DFT results

Q: What does r2SCAN with semicore states give for an O atom (bonded to 1 In, 1 Ga and 1 Zn at 1.80 to 2.20 Å) in amorphous multicomponent oxide with In, Ga and Zn cations in a mole ratio of 1:3:6 (pristine, quenched model 8) (remark: such values missed their lab check; a learned potential made the glass)?
A: The ¹⁷O quadrupole coupling constant (C_Q) is 3.27 MHz.

Q: What does LAK on r2SCAN geometries give for an O atom (bonded to 3 In and 1 Zn; 3.46 Å from the defect) at an O vacancy holding one H (charge -1; as H on metal; the missing O was bonded to 2 In and 2 Zn; nearest metals Zn at 1.9 Å, In at 2.1 Å, Zn at 2.4 Å, In at 2.5 Å and Zn at 2.9 Å) in In-Zn-O in the amorphous phase (In:Zn at. ratio 1:2) (remark: such values missed their lab check; a learned potential made the glass; it may ionize in a larger cell; metals trap two of the electrons, and in HSE06 such forms are almost never as stable as charge +1; includes a lasting rearrangement of the glass; the sign means little, as η is near 1)?
A: The ¹⁷O quadrupole coupling constant (C_Q) is -2.60 MHz.